Simulation summary

1. diamond cubic silicon [Fd-3m], Nᵢ defect, charge 0, spin 1/2, about Cs symmetry, nucleus: Si with 4 Si at 2.33 to 2.36 Å, 3.72 Å from the atom with the most spin, mean of 2 alike: DFT-HSE06 (remark: the isotropic part lacks core polarization) isotropic ²⁹Si hyperfine coupling a -24.6 MHz, axial ²⁹Si hyperfine coupling b (A∥ = a + 2b) -3.35 MHz
2. 4H-silicon carbide [P6₃mc], Ti(Si) defect, 4H polytype, charge -1, spin 1/2, on the quasi-cubic site of Si, about C1 symmetry, nucleus: Si with 4 C at 1.83 to 1.90 Å, 3.15 Å from the atom with the most spin: r2SCAN on HSE06 geometries (remark: not fully relaxed; sensitive to the k-mesh; the isotropic part lacks core polarization) isotropic ²⁹Si hyperfine coupling a -22.8 MHz, axial ²⁹Si hyperfine coupling b (A∥ = a + 2b) -1.20 MHz